{"compound": "hexagonal La2O3", "space_group": "#164", "system": "Si-Al pair (Si_La–Al_La), charge state -1", "method": "r2SCAN", "remark": "such values missed their lab check, which had only other elements", "initial-state ΔBE(La 3d) vs. defect-free crystal (single atom at r = 4.3 Å from defect center) [eV]": -0.17, "initial-state La 3d BE shift vs. pristine bulk (one atom at 4.9 Å from the defect center, lower-valued of 2 distinct environments there) [eV]": -0.02, "initial-state La 3d core-level shift (CLS, binding-energy scale) from pristine bulk for one atom in the shell 4.9 Å from the defect center, higher in value of the shell's 2 site classes [eV]": 0.06, "initial-state ΔBE(La 3d) vs. defect-free crystal (single atom at r = 5.4 Å from defect center) [eV]": -0.06, "initial-state ΔBE(La 3d) vs. defect-free crystal (single atom at r = 5.7 Å from defect center) [eV]": -0.08}